Compound  Symmetry  System  Theory  Remark  Result
ordered Y₂PTe₀.₂₅Se₀.₇₅  No. 44  at 2 GPa  SG4  -  theoretical band-gap energy 0.00 eV
Nb₅C₄N  No. 166  -  DFT-HSE06  -  density of states N(E) averaged over approximately E_F ± 0.2 eV 0.350 states/eV per atom
Mn₂Ge  No. 194  -3% uniaxial strain along [0001]  DFT (LDA)  doubtful  energy difference ΔE with respect to the unstrained lattice 13.08 meV/atom; σ (uniaxial, tension positive) -11.97 GPa
LiH2I  P21/m  +1.5% biaxial strain in the (001) plane, other dimensions held  rev-vdW-DF2  -  average nearest-neighbor distance 1.786 angstrom; d_min(H–first shell) 0.766 angstrom; maximum distance from H to its first-shell neighbors 0.766 angstrom